Calculated properties

MACE-MPA-0 (machine-learned potential) run on orthorhombic Cu3TlS6 (Cmmm, orthorhombic) (remark: without LO-TO splitting) finished: ω_max(Γ) = 402 cm^-1
MACE-MPA-0 (machine-learned potential) run on orthorhombic In5BP5Sb (Pmm2, orthorhombic) (remark: without LO-TO splitting) finished: ω_max(Γ) = 405 cm^-1
PBEsol run on monoclinic La4MoSbSe2 (P2/m, monoclinic) (remark: without LO-TO splitting) finished: ω_max(Γ) = 161 cm^-1
PBEsol run on trigonal NaLiNb2S4 (P-3m1, trigonal) (remark: without LO-TO splitting) finished: ω_max(Γ) = 429 cm^-1
PBEsol run on orthorhombic Lu2Cu2SrPbS6 (Amm2, orthorhombic) (remark: without LO-TO splitting) finished: ω_max(Γ) = 305 cm^-1
PET-MAD-S 1.6 (machine-learned potential) run on orthorhombic Sr2HfZrF12 (C222, orthorhombic) (remark: without LO-TO splitting) finished: ω_max(Γ) = 579 cm^-1
EAM (force field) run on orthorhombic MoFe3 (Pmmn, orthorhombic) (remark: doubtful: it relaxed to a cell whose proportions differ from the given one's by over 8%; without LO-TO splitting) finished: ω_max(Γ) = 297 cm^-1
MACE-MPA-0 (machine-learned potential) run on tetragonal La2CoGa8 (P4/mmm, tetragonal) (remark: without LO-TO splitting) finished: ω_max(Γ) = 224 cm^-1
PBEsol run on tetragonal InAlB2As4 (I-42m, tetragonal) (remark: without LO-TO splitting) finished: ω_max(Γ) = 587 cm^-1
BEEF-vdW run on LaSn (Pm-3m) (remark: without LO-TO splitting) finished: ω_max(Γ) = 100 cm^-1
MACE-MPA-0+D3(BJ) (machine-learned potential) run on monoclinic C30H10F6N2O4S2 (P2_1/c, monoclinic), pressure: 2 GPa (remark: without LO-TO splitting) finished: ω_max(Γ) = 3189 cm^-1
rVV10 run on triclinic C10H16N2O2 (P-1, triclinic), pressure: 1 GPa (remark: doubtful: the cell isn't fully relaxed; without LO-TO splitting) finished: ω_max(Γ) = 3331 cm^-1